First-principles data

tetragonal TaNb₂Mo₅(100) surface [I4/mmm] (6.7 Å thin film) was studied in HSE06 (remark: doubtful: it includes the strain energy of another functional's geometry), where its surface energy equals 3.18 J/m².
monoclinic Ag₂CdSiS₃Te(010) surface [Cm] (15.7 Å thin film) was studied in r2SCAN+SOC (remark: doubtful: it includes the strain energy of another functional's geometry), where its surface energy equals 0.35 J/m².
monoclinic SbAs₂Se₆(110) surface [C2/c] (15.8 Å thin film) was studied in PBEsol, where its surface energy equals 0.22 J/m².
Within HSE06, tetragonal Hf₂In₅(100) surface [P4/mbm] (10.2 Å thin film) (remark: doubtful: it includes the strain energy of another functional's geometry) is found to have a surface energy of 1.24 J/m².